| compound | space group | method | remark | formation enthalpy [eV per atom] |
|---|---|---|---|---|
| InAlSe2 | C2/c | LDA | doubtful: it includes the strain energy of another functional's geometry | -0.6 |
| YIr2GaSi | P4/nmm | PBEsol | - | -1.0 |
| PrAlH6 | R-3m, no. 166 | r²SCAN | doubtful: it includes the strain energy of another functional's geometry | -0.4 |
| ScPtGa | Pnma, no. 62 | LDA | doubtful: it includes the strain energy of another functional's geometry | -1.1 |
| Ag2Cu3 | P4/nmm | GAM | doubtful: it includes the strain energy of another functional's geometry | 0.1 |
| Ta7Nb | I4/mmm, no. 139 | MACE-MPA-0 (machine-learned potential) | - | 0.0 |
| Li2InGaS4 | I-4, no. 82 | PBEsol | - | -1.0 |
| K2AgSb | Cmcm, no. 63 | PBEsol | - | -0.4 |
| Ag3Br2Cl2 | P-1, no. 2 | vdW-DF2 | - | -0.7 |
| Hf2CSb | P63/mmc, no. 194 | PBEsol | - | -0.8 |
| Ti6ZnAs2 | P-62m, no. 189 | HSE06 | doubtful: it includes the strain energy of another functional's geometry | -0.7 |
| NbV5C4 | P4/m | LAK | - | -0.3 |
| HfSn2SiO8 | Immm, no. 71 | HSE06 | doubtful: it includes the strain energy of another functional's geometry | -2.4 |
| CrNi4 | I4/m, no. 87 | optB88-vdW | doubtful: it includes the strain energy of another functional's geometry | 0.0 |
| HfZr7N4 | P3m1, no. 156 | PET-OMAD-S (machine-learned potential) | - | -1.4 |
| Pt5Te | C2/m, no. 12 | optB88-vdW | doubtful: it includes the strain energy of another functional's geometry | 0.1 |
| LaRhAgGa2 | P4/nmm, no. 129 | HSE06 | doubtful: it includes the strain energy of another functional's geometry | -0.7 |
| Cu2HgSiS4 | I-42m | LDA | - | -0.5 |
| SrCo2PAs | I4mm, no. 107 | rMS-RPBEl | doubtful: it includes the strain energy of another functional's geometry | -0.7 |
| Ti2Ru3Sb2 | R3m | PBEsol | - | -0.6 |
| ScTaCo2Bi2 | Pmn21 | PBEsol | - | -0.3 |
| YLuTa2O8 | I-4, no. 82 | PBEsol | - | -3.3 |
| TiSi3O8 | Immm, no. 71 | MACE-MPA-0 (machine-learned potential) | - | -2.8 |
| Zr3O2 | R-3c, no. 167 | SevenNet-l3i5 (machine-learned potential) | - | -2.1 |
| Nb6Mo5Al | Immm, no. 71 | PET-MAD-S 1.6 (machine-learned potential) | - | -0.2 |
| Sr2SnS3 | C2/c, no. 15 | HSE06 | - | -1.7 |
| La3GeN | P4/mbm, no. 127 | PBEsol | - | -1.0 |
| Cd2SnPbP3Sb | P1, no. 1 | r2SCAN-L | - | 0.0 |
| Nb2WMo3 | Cmmm, no. 65 | PET-OMAD-S (machine-learned potential) | - | -0.1 |
| Ga4S3Te3 | Cm, no. 8 | r2SCAN+D3(BJ)+SOC | doubtful: it includes the strain energy of another functional's geometry | -0.5 |
| CsPdC2N2Br | I4/mmm, no. 139 | LDA | doubtful: it includes the strain energy of another functional's geometry | -0.3 |
| CoPt3 | Pmmm | LDA | doubtful: it includes the strain energy of another functional's geometry | 0.0 |